DFT (r2SCAN) run on wurtzite GaN [P63mc], P on N's site next to a vacancy of N, charge +3, Cs symmetry, local vibrational mode: the highest of 3, in a phonon gap finished: kinetic energy distribution (KED) fraction for the P atom in the defect = 0.46, squared amplitude of the normalized mass-weighted eigenvector on a N atom close to the defect = 0.13, kinetic energy distribution (KED) fraction for one gallium atom 2.20 Å from the defect's phosphorus = 0.06, kinetic energy distribution (KED) fraction for one gallium atom 2.18 Å from the defect's phosphorus = 0.06, polar angle θ of the displacement relative to c (defect P) = 43 deg
DFT (r2SCAN) run on wurtzite ZnO [P63mc], Al on Zn's site next to Sn on Zn's site, charge +1, Cs symmetry, local vibrational mode: the 6th highest of 7, in a phonon gap (remark: the structure may be metastable in r2SCAN) finished: kinetic energy distribution (KED) fraction for the Al atom in the defect = 0.29, fractional contribution to the mode's kinetic energy from the larger contributor of 2 oxygen atoms 1.78 Å from the defect's aluminum = 0.13, mode kinetic energy fraction on O at 1.78 Å from the defect Al atom (lower value of 2 such neighbors) = 0.12, fractional contribution to the kinetic energy of the mode from one oxygen atom located 1.79 Å from the defect aluminum = 0.07, fraction of the mode's kinetic energy on a nearby Zn atom (largest contribution among 3 such atoms) = 0.07, squared amplitude of the normalised mass-weighted eigenvector on a nearby Zn atom (2nd largest value among 3 such atoms) = 0.06
DFT (r2SCAN) run on 4H-silicon carbide, C self-interstitial neighboring substitutional Mg on the Si site, 4H polytype, charge +1, Cs symmetry, local vibrational mode: the 7th highest of 8, mostly of atoms other than the defect's C and Mg, in a phonon gap finished: fraction of the mode's kinetic energy on one C atom 1.52 Å from the defect C atom = 0.03